fluorinated β-Ga2O3(010), with 11.6 F per nm², ligand transfer F* + HCOOH → HCOO* + HF, which hands HCOO to a top Ga atom (originally bonded to 3 F and 2 O), 1.37 nm² cell | ωB97M-V//r2SCAN+rVV10 (remark: not checked against measurements; the surface is metastable, as it has a lower form) | initial-state adsorption energy E_ads (negative values indicate binding) -1.64 eV | ΔE from separated reactants to adsorbed products, prior to desorption -1.52 eV | overall reaction energy for the lowest-energy surface structure found, separated reactants to separated products -1.07 eV
β-Si₃N₄(0001) surface with 6.0 NH₂/nm² and 6.0 NH/nm², reaction N-H* + SiMe3Cl → N-SiMe2Cl* + CH4 (first ligand exchange), in-plane supercell area 1.50 nm² | ωB97M-V//r2SCAN+rVV10 with a CCSD(T) cluster correction (remark: not checked against measurements) | binding energy before reaction (negative if bound) -0.47 eV | net reaction energy including product desorption, from separated reactants to separated products -1.12 eV | energy of the adsorbed products relative to the separated reactants, before desorption -1.29 eV | energy cost of desorbing the gaseous product from the surface 0.17 eV
Si(111), with one H on each top Si atom, etch step (*Si)3SiH + NH3(g) → (*Si)2SiH(NH2) + *SiH (NH3 breaking the Si-Si back bond), 1.15 nm² cell | rev-vdW-DF2//r2SCAN+rVV10 (remark: not checked against measurements) | initial-state adsorption energy E_ads (negative values indicate binding) -0.11 eV | energy change from the separated reactants to the product 0.65 eV | minimum ΔE_rxn over the sites sampled (separated reactants → product) 0.55 eV
α-cristobalite SiO2(101) with 4.9 single silanols per nm², reaction O-TaCl4* + NH3 → O-TaCl3(NH2)* + HCl (co-reactant's ligand exchange; following O-H* + TaCl5 → O-TaCl4* + HCl; the grafted Ta is bonded to one O and one OH of the surface), 1.63 nm² cell | ωB97M-V//r2SCAN+rVV10 (remark: not checked against measurements) | binding energy before reaction (negative if bound) -1.48 eV | net reaction energy including product desorption, from separated reactants to separated products 0.42 eV | reaction energy at the most stable site found, from separated reactants to separated products 0.29 eV | energy of the adsorbed products relative to the separated reactants, before desorption 0.11 eV | energy cost of desorbing the gaseous product from the surface 0.31 eV
H-covered Ge(111), reaction AsH3(g) + H* → AsH2* + H2(g) (exchange with a surface group; the two bonds swap partners) at a surface Ge atom, in-plane supercell area 1.25 nm² | HSE06-D3(BJ)//r2SCAN+rVV10 with a CCSD(T) cluster correction (remark: not checked against measurements) | binding energy before reaction (negative if bound) -0.22 eV | net reaction energy including product desorption, from separated reactants to separated products -0.60 eV | energy of the adsorbed products relative to the separated reactants, before desorption -0.65 eV | energy cost of desorbing the gaseous product from the surface 0.04 eV
F-terminated α-Al₂O₃(0001) (15.3 F/nm²), ligand transfer F* + SiHCl(CH3)2 → H* + SiFCl(CH3)2, which hands H to a top Al atom (originally bonded to 3 O and 3 F), 1.37 nm² slab cell | ωB97M-V//r2SCAN+rVV10 (remark: not checked against measurements) | initial-state adsorption energy E_ads (negative values indicate binding) -0.32 eV | reaction energy ΔE = E(separated products) − E(separated reactants) 0.72 eV | ΔE from separated reactants to adsorbed products, prior to desorption 0.34 eV | desorption energy of the gaseous reaction product 0.38 eV
Si0.5Ge0.5(100)-(2×1), with one H on each dimer atom, etch step (*Ge)(*GeH)(*Si)Si(OH) + H2O(g) → (*Ge)(*Si)Si(OH)2 + *GeH2 (H2O breaking the Si-Ge dimer bond), at the Si that starts bonded to O at 1.66, Si at 2.36, Ge at 2.40 and Ge at 2.46 Å, whose 2.46 Å bond breaks, 1.22 nm² cell | HSE06-D3(BJ)//r2SCAN+rVV10 (remark: not checked against measurements; one random arrangement of the alloy) | binding energy of the reactant to the surface (negative if bound) -0.44 eV | E_rxn (product minus isolated reactants) -0.94 eV
bare Si(001)-2×1 surface with one P atom occupying the closest equivalent top-layer position that has no bond to the site, reaction SiH3CH3(g) → SiH2CH3* + H* (dissociative adsorption) at the two atoms of one dimer (bare Si and bare Si), in-plane supercell area 2.36 nm² | RPBE//r2SCAN+rVV10 (remark: not checked against measurements) | binding energy before reaction (negative if bound) 0.06 eV | energy change on going from the separated reactants to the product -1.75 eV
hydrogen-terminated 4H-SiC(000-1) surface, reaction SiH3(g) + H* → SiH4(g) (abstraction by a radical) at a surface C atom, A_cell = 0.98 nm² | HSE06-D3(BJ)//r2SCAN+rVV10 with a ωB97M-V cluster correction (remark: not checked against measurements) | initial-state adsorption energy ΔE_ads (negative if energetically favourable) -0.22 eV | reaction energy after byproduct desorption, relative to the separated reactants 0.41 eV | reaction energy ΔEr before product desorption, referenced to the separated reactants 0.22 eV | ΔE for desorption of the volatile product 0.19 eV
surface-chlorinated rutile-type TiO₂(110) with Cl areal densities of 2.6 nm⁻² (terminal) and 2.6 nm⁻² (bridging), etch step *TiCl + HCl(g) → *TiCl-Cl + H (on 1 O) (HCl splitting its H-Cl bond), 1.15 nm² slab cell | HSE06-D3(BJ)//r2SCAN+rVV10 (remark: not checked against measurements; includes the strain of a crowded layer; sensitive to the slab's thickness) | initial-state adsorption energy E_ads (negative values indicate binding) -0.69 eV
hydroxylated monoclinic HfO₂(-111) with 2.3×10¹⁴ cm⁻² terminal and 2.3×10¹⁴ cm⁻² bridging OH groups, reaction O-H* + Ir(acac)3 → O-Ir(acac)2* + Hacac (first ligand exchange), in-plane supercell area 1.31 nm² | r2SCAN+rVV10 (remark: not checked against measurements; a structure isn't fully relaxed; that state lies past the path's highest saddle) | binding energy before reaction (negative if bound) -2.20 eV
bare NiO(100), etch step *Ni + *OH + HCl(g) → *Ni-Cl + H2O(g) (HCl turning OH into H2O; once the site has reacted with 1 HCl), 1.38 nm² cell | ωB97M-V//r2SCAN+rVV10 (remark: not checked against measurements; no Hubbard U) | initial-state adsorption energy E_ads (negative values indicate binding) -0.56 eV | reaction energy ΔE = E(separated products) − E(separated reactants) 0.18 eV | ΔE from separated reactants to adsorbed products, prior to desorption 0.29 eV | desorption energy of the gaseous reaction product -0.11 eV
unpassivated, adsorbate-free Si(001) surface, 2×1, reaction SiH3CH3(g) → SiH2CH3* + H* (dissociative adsorption; SiH2CH3 goes to the Si atom and H to the Ga atom) at the two atoms of one dimer (bare Si and bare Ga), in-plane supercell area 2.36 nm² | HSE06-D3(BJ)//r2SCAN+rVV10 (remark: not checked against measurements) | binding energy before reaction (negative if bound) -0.68 eV | energy change on going from the separated reactants to the product -1.46 eV
otherwise H-covered GaN(0001), reaction NH3(g) + Cl* → NH2* + HCl(g) (exchange with a surface group; the molecule's H atom bonds to the surface group's Cl atom, and the rest of the molecule stays on the surface) at a surface Ga atom, H on three top atoms in four, a neighbouring Ga bears H, 1.05 nm² cell | r2SCAN+rVV10 (remark: not checked against measurements) | binding energy before reaction (negative if bound) -2.17 eV | net reaction energy including product desorption, from separated reactants to separated products 0.72 eV
F-covered bixbyite In₂O₃(111) with 3.4 F atoms per nm², ligand transfer F* + Si(CH3)3(NMe2) → NMe2* + SiF(CH3)3, which hands NMe2 to a top In atom (originally bonded to 3 O and 3 F), 1.78 nm² slab cell | rev-vdW-DF2//r2SCAN+rVV10 (remark: not checked against measurements) | initial-state adsorption energy E_ads (negative values indicate binding) -0.82 eV | ΔE from separated reactants to adsorbed products, prior to desorption 0.42 eV | overall reaction energy for the lowest-energy surface structure found, separated reactants to separated products -0.31 eV
bare Ru(0001), reaction BCl3 → BCl2* + Cl* (dissociative adsorption), 1.01 nm² cell | rev-vdW-DF2//r2SCAN+rVV10 (remark: not checked against measurements) | binding energy before reaction (negative if bound) -1.59 eV | energy change on going from the separated reactants to the product -2.47 eV